Calculated properties

r²SCAN+rVV10 run on FrUZrTe5 (Pmma) finished: average net Bader charge per Fr atom = 0.80 e, average net Bader charge per U atom = 1.72 e, average net Bader charge per Zr atom = 1.60 e, average net Bader charge per Te atom = -0.82 e
HSE run on Cs4GeO4 (P-1) finished: calculated band-gap energy = 3.72 eV
r²SCAN run on UTcNi2 (P4/mmm) finished: density of states at the Fermi energy = 0.89 per eV per atom
r²SCAN+rVV10 shifted to the HSE06 gap run on At2Cl (C2) finished: n(0) = 2.65, electronic dielectric constant = 7.01, refractive index at a wavelength of 589 nm = 3.38, long-wavelength Δn = 0.993, optical birefringence at 589 nm = 1.657, photon energy at which the direct absorption coefficient reaches 1 μm⁻¹ = 2.25 eV
r²SCAN run on BaCu4As2 (R-3m) finished: ρλ figure of merit along the worst transport axis = 43.1 ×10⁻¹⁶ Ω m²
r²SCAN+U run on In2USnBr8 (P-1) finished: valence band effective density of states Nv at 300 K = 1.3e+20 per cm³, ΔE to next VB (same spin) = 0.16 eV, absolute VBM↑–VBM↓ separation = 0.01 eV
r²SCAN+rVV10 run on K4CaCl6 (R-3c) finished: hole eff. mass (ab plane) = 10 m0, mh* along c = 27 m0
r²SCAN+rVV10 run on SrAl (R-3m) finished: R(450 nm) = 45 %, R(550 nm) = 53 %, R(633 nm) = 59 %, R(650 nm) = 59 %
r²SCAN run on Th11Ru12C18 (I-43m) finished: R(450 nm) = 47 %, R(550 nm) = 48 %, R(633 nm) = 51 %, R(650 nm) = 51 %
r²SCAN+rVV10 run on C12H16BrFN2Pd (P-1) finished: conduction-band effective mass along b = 1.3 m0, mn* at 8° to the bc-plane normal = 4.8 m0
r²SCAN+rVV10 run on C4H6O6 (P21) finished: n-type DOS effective mass = 21 m0, conduction band effective density of states Nc at 300 K = 2.4e+21 per cm³, energy separation to the next conduction band = 0.00 eV, mh* = 4.4 m0, hole density-of-states effective mass = 5.8 m0, valence band effective density of states Nv at 300 K = 3.5e+20 per cm³
r²SCAN run on LiGeTaO5 (C2/c) finished: mean Bader atomic volume of lithium = 3.4 Å³, mean Bader atomic volume of germanium = 7.9 Å³, mean Bader atomic volume of tantalum = 8.9 Å³, mean Bader atomic volume of oxygen = 16.0 Å³